calcium tin selenide (CaSnSe<sub>2</sub>) (P4/mmm, tetragonal)
functional: r2SCAN+rVV10
density: 4.99 g/cm^3
energy above the lowest-energy combination of other phases: 24 meV atom⁻¹
cohesive energy of the solid: 4.15 eV atom⁻¹
electronic DOS g(E<sub>F</sub>): 0.00 per eV per atom

Cs<sub>2</sub>S<sub>3</sub>TeZn<sub>3</sub> (Cc, monoclinic)
functional: r2SCAN+rVV10
density: 4.60 g/cm^3
energy above the lowest-energy combination of other phases: 27 meV atom⁻¹
cohesive energy of the solid: 3.12 eV atom⁻¹